Calculated properties

DFT (LDA) run on AlTaCo6 [P4/mmm] finished: average DOS within approximately ±0.2 eV of the Fermi level = 1.293 states/eV per atom, degree of spin polarisation around EF = -23.44 %, maximum spin magnetic moment on a single atom = 0.637 μ_B